Computed values

zinc-blende ZnSe [F-43m], gold on the zinc site, 1 in 16 by PBE+D3(BJ) (remark: doubtful: it includes the strain energy of another functional's geometry) => substitution energy E$_{sub}$ 2.29 eV
SnGe2CSi8 [Cm] by LDA (remark: doubtful: it includes the strain energy of another functional's geometry) => heat of formation 0.21 eV atom⁻¹